Computed values

We ran HSE06 on SrSn2Ge2 (space group P-3m1, #164) and found that its average volume per atom is 28.1 Å^3/atom.
We ran r²SCAN on AgIrS2 (space group P-3m1, #164) and found that its average volume per atom is 17.5 Å^3/atom.
When Si2ZrTiO8 (space group Cmm2) is calculated with PET-OMAD-S (machine-learned potential), the average volume per atom is 9.6 Å^3/atom.
We ran HSE06 on Hf2NbBi (space group P4/mmm, #123) and found that its average volume per atom is 21.4 Å^3/atom.